We ran AM05 on Sb substituting for Mg in wurtzite MgSe [P63mc] (1 in 24) and found that its cell spin magnetic moment is 1 μB and its largest atomic spin magnetic moment is 0.570 μB.
When Li substituting for Mg (site 5 of 5) in Mg15Co [P-6m2] (1 in 45) is calculated with r2SCAN+rVV10 (remark: doubtful), the cell spin magnetic moment is 5.441 μB.